DFT results

According to DFT (r2SCAN), the (10-10) ZnHf2C surface in P6_3/mmc, #194 (8.4 Å film) has an electronic density of states near the Fermi level (within about 0.2 eV) of 0.636 states/eV per atom.

At the hybrid DFT (HSE06) level, the (11-20) LaKS2 surface in R-3m, #166 (4.2 Å film) shows a calculated direct gap Eg,dir of 3.827 eV.